r2SCAN meta-GGA predicts that Sr3Ga2Sn3 [Cmcm, no. 63] has a nearest-neighbour bond length d(Ga–Sn) of 2.83 Å, a nearest-neighbour bond length d(Sr–Sn) of 3.28 Å and a nearest-neighbour bond length d(Sr–Ga) of 3.35 Å.

r2SCAN meta-GGA gives LaPdSiN [P4/nmm, no. 129] a nearest-neighbour bond length d(Si–N) of 1.74 Å, a nearest-neighbour bond length d(Pd–Si) of 2.42 Å and a nearest-neighbour bond length d(La–N) of 2.43 Å.

r2SCAN meta-GGA gives SrIrAl4 [Pmma, no. 51] a nearest-neighbour bond length d(Ir–Al) of 2.38 Å and a nearest-neighbour bond length d(Sr–Ir) of 3.14 Å.

r2SCAN+rVV10 predicts that Au2SiS3 [Pnnm] has a nearest-neighbour bond length d(Si–S) of 2.15 Å and a nearest-neighbour bond length d(Au–S) of 2.32 Å.

r2SCAN meta-GGA gives Y3Mo2N6 [I4/mmm] a nearest-neighbour bond length d(Mo–N) of 1.94 Å and a nearest-neighbour bond length d(Y–N) of 2.23 Å.

r2SCAN+rVV10 gives Rb2Ag2ZrSe4 [C222, no. 21] a nearest-neighbour bond length d(Zr–Se) of 2.55 Å, a nearest-neighbour bond length d(Ag–Se) of 2.67 Å and a nearest-neighbour bond length d(Rb–Se) of 3.58 Å.

r2SCAN meta-GGA predicts that Y4Mg5Co2 [P2/m, no. 10] has a minimum Co–Co interatomic distance of 2.48 Å, a nearest-neighbour bond length d(Y–Co) of 2.77 Å, a minimum Mg–Mg interatomic distance of 3.01 Å and a nearest-neighbour bond length d(Mg–Co) of 3.07 Å.

r2SCAN meta-GGA gives Rb3Cu2PdCl9 [P-3m1, no. 164] a nearest-neighbour bond length d(Cu–Cl) of 2.42 Å, a nearest-neighbour bond length d(Pd–Cl) of 2.45 Å and a nearest-neighbour bond length d(Rb–Cl) of 3.42 Å.

r2SCAN+rVV10 gives CsCuZrTe2S [Cmcm, no. 63] a nearest-neighbour bond length d(Cu–S) of 2.33 Å, a nearest-neighbour bond length d(Cu–Te) of 2.57 Å, a nearest-neighbour bond length d(Zr–S) of 2.67 Å and a nearest-neighbour bond length d(Cs–Te) of 3.57 Å.

r2SCAN meta-GGA gives RbNpO2(CO3) [Pmn21, no. 31] a nearest-neighbour bond length d(C–O) of 1.28 Å, a nearest-neighbour bond length d(Np–O) of 1.83 Å and a nearest-neighbour bond length d(Rb–O) of 2.82 Å.

r2SCAN+rVV10 predicts that Y4NiTe2Se [P2/m, no. 10] has a nearest-neighbour bond length d(Y–Ni) of 2.72 Å, a nearest-neighbour bond length d(Y–Se) of 2.88 Å and a nearest-neighbour bond length d(Y–Te) of 3.05 Å.

r2SCAN meta-GGA gives CrPaS4 [C2/c, no. 15] a nearest-neighbour bond length d(Cr–S) of 2.41 Å and a nearest-neighbour bond length d(Pa–S) of 2.57 Å.